Simulation summary

Within LDA, an As substitutional on Se (As_Se) (next to 3 Co and 1 Cu) in CuCo₄AlSe₈ in F-43m, No. 216 (doped with 12.5% arsenic) (remark: doubtful) is found to have a total magnetic moment per cell of 0.042 μ_B and a largest atomic spin magnetic moment of 0.008 μ_B.
Cu substituting for Ni (next to 8 Ni and 4 Pt) in PtNi3 in Cmmm (4.17% Cu) was studied in PBEsol (remark: doubtful), where its total magnetic moment per cell equals 16.74 μ_B.